First-principles data

Calculations on CrFeAlB2 (Amm2) with r²SCAN with spin–orbit coupling yield an orbital moments (spins along c, Fe) of 0.015 μB and an orbital moments (spins along b, Fe) of 0.024 μB.

With DFT (r2SCAN), we obtain for NaHSeO4 (sodium biselenate) (P21/c) (at 300 K) a heat capacity weighted anharmonic linewidth percent of frequency of 4.2.